Pb3SnSe4, (110) film, about 12 Å thick ({100} on the underlying cubic axes), with Cd for the outermost Sn by HISS → electron affinity 3.36 eV
LaYS3 (lanthanum yttrium sulfide) (P2_1/m), (110) face, 10.6 Å slab by r2SCAN → electron affinity 4.24 eV